Computed values

rutile titanium dioxide, Pd_Ti center, charge +2, spin 1, about Cs symmetry, nucleus: Ti with 6 O at 1.81 to 2.14 Å, 2.14 Å from the atom with the most spin
functional: r2SCAN on HSE06 geometries
remark: not checked against measurements; a lower, rearranged state exists
⁴⁷Ti quadrupolar coupling constant: 18.6 MHz

wurtzite aluminum nitride [P6_3mc], C_N-Ti_Al, charge -1, spin 1/2, about Cs symmetry, nucleus: Ti with 1 C at 1.93 Å and 3 N at 2.02 to 2.10 Å, part of the defect and with the most spin
functional: PBEsol on HSE06 geometries
remark: not checked against measurements; the sign means little, as η is near 1
⁴⁷Ti quadrupolar coupling constant: -28.2 MHz